Computed values

P6<sub>3</sub>/m Nb<sub>3</sub>Se<sub>4</sub>(11-20) with a Pnma PtGe(011) overlayer; r2SCAN+rVV10; work per unit area to separate the interface into two free surfaces: 0.86 J m-2; closest atomic contact across the interface: 2.48 angstrom; contact potential V<sub>c</sub>: 0.15 eV
P-4m2 HgCdTe<sub>2</sub>(001) [zincblende (100)] on a C2/c Y<sub>2</sub>SiO<sub>5</sub>(10-1) substrate; r2SCAN+rVV10 with HSE06 band edges; valence band offset ΔE<sub>v</sub> (positive if lower in Y<sub>2</sub>SiO<sub>5</sub>): 2.54 eV; conduction band offset ΔE<sub>c</sub> (positive if lower in Y<sub>2</sub>SiO<sub>5</sub>): -3.59 eV
R-3m Al<sub>4</sub>C<sub>3</sub>(0001) on a F-43m BeS(111)B substrate; r2SCAN+rVV10 with HSE06 band edges; valence band offset ΔE<sub>v</sub> (positive if lower in BeS): 1.77 eV; conduction band offset ΔE<sub>c</sub> (positive if lower in BeS): -0.17 eV
Hg<sub>0.5625</sub>Cd<sub>0.4375</sub>Se/ZnTe heterostructure (substrate: ZnTe(001)); HSE06 + spin-orbit coupling; conduction band offset ΔE<sub>c</sub> (positive if lower in Hg<sub>0.5625</sub>Cd<sub>0.4375</sub>Se): 1.978 eV; valence band offset ΔE<sub>v</sub> (positive if lower in ZnTe): -0.382 eV; computed band gap of Hg<sub>0.5625</sub>Cd<sub>0.4375</sub>Se: 0.393 eV; computed band gap of ZnTe: 1.989 eV
P4/nmm SnO(001) on Fdd2 Ag2O3(010); r2SCAN+rVV10 with HSE06 band edges; valence band offset ΔE<sub>v</sub> (positive if lower in Ag<sub>2</sub>O<sub>3</sub>): 1.36 eV; conduction band offset ΔE<sub>c</sub> (positive if lower in Ag<sub>2</sub>O<sub>3</sub>): -0.10 eV
C2/m CuAl(10-1) contact on F-43m AlP(100); r2SCAN+rVV10 with HSE06 band edges (remark: this method failed a lab check: a barrier's change between two metals on one substrate); Φ<sub>Bn</sub>: 0.68 eV; Φ<sub>Bp</sub>: 1.58 eV
amorphous Si<sub>0.9</sub>Ho<sub>0.1</sub>O<sub>1.95</sub>/GaN; r2SCAN with hybrid band edges (remark: a learned potential made the glass; this method failed a lab check: barrier for electrons; 4f levels left out); electron tunneling barrier: 3.545 eV
Cmcm Ta<sub>3</sub>N<sub>5</sub>(001) with a Fm-3m NiSi<sub>2</sub>(110) overlayer; r2SCAN+rVV10; closest atomic contact across the interface: 1.80 angstrom; interface dipole potential: 0.57 eV
RuSb on AlGaAs2(001); DFT (r2SCAN); interface energy: 0.87 J m-2
I-42m Cu<sub>2</sub>HgSiTe<sub>4</sub>(001) on a P-3m1 BaMg<sub>2</sub>P<sub>2</sub>(10-11) substrate; r2SCAN+rVV10 with HSE06 band edges; valence band offset ΔE<sub>v</sub> (positive if lower in BaMg<sub>2</sub>P<sub>2</sub>): 0.21 eV; conduction band offset ΔE<sub>c</sub> (positive if lower in BaMg<sub>2</sub>P<sub>2</sub>): -0.85 eV
InAs<sub>0.875</sub>Sb<sub>0.125</sub>/Al<sub>0.0625</sub>Ga<sub>0.9375</sub>Sb heterostructure (substrate: GaSb(110)); HSE06 + spin-orbit coupling; conduction band offset ΔE<sub>c</sub> (positive if lower in InAs<sub>0.875</sub>Sb<sub>0.125</sub>): 0.911 eV; valence band offset ΔE<sub>v</sub> (positive if lower in Al<sub>0.0625</sub>Ga<sub>0.9375</sub>Sb): -0.417 eV; computed band gap of InAs<sub>0.875</sub>Sb<sub>0.125</sub>: 0.147 eV; computed band gap of Al<sub>0.0625</sub>Ga<sub>0.9375</sub>Sb: 0.640 eV
Pa-3 ZnSe<sub>2</sub>(100) with a Fm-3m Pd(100) overlayer; r2SCAN+rVV10 (remark: this method failed a lab check: work of separation); work per unit area to separate the interface into two free surfaces: 2.33 J m-2
F-43m InP(110) on F-43m CdSe(110); r2SCAN+rVV10 with HSE06 band edges; valence band offset ΔE<sub>v</sub> (positive if lower in CdSe): 0.36 eV; conduction band offset ΔE<sub>c</sub> (positive if lower in CdSe): 0.35 eV
IrSi on Ga2AsP(001); DFT (r2SCAN); interface energy: 1.53 J m-2
Hg<sub>0.5625</sub>Mg<sub>0.4375</sub>Se/Cd<sub>0.9375</sub>Mg<sub>0.0625</sub>Se heterostructure (substrate: CdSe(001)); HSE06 + spin-orbit coupling; conduction band offset ΔE<sub>c</sub> (positive if lower in Hg<sub>0.5625</sub>Mg<sub>0.4375</sub>Se): 0.278 eV; valence band offset ΔE<sub>v</sub> (positive if lower in Cd<sub>0.9375</sub>Mg<sub>0.0625</sub>Se): 0.090 eV; computed band gap of Hg<sub>0.5625</sub>Mg<sub>0.4375</sub>Se: 1.128 eV; computed band gap of Cd<sub>0.9375</sub>Mg<sub>0.0625</sub>Se: 1.496 eV
amorphous In<sub>0.5</sub>Ta<sub>0.5</sub>O<sub>1.71</sub>N<sub>0.19</sub>/4H-SiC; DFT (r2SCAN) (remark: a learned potential made the glass); density of the dielectric: 7.235 g/cm³